SrAg2GeS2Se2 [P1, No. 1], (010)-plane biaxial strain: -2% by HSE06 -> computed electronic band gap 1.25 eV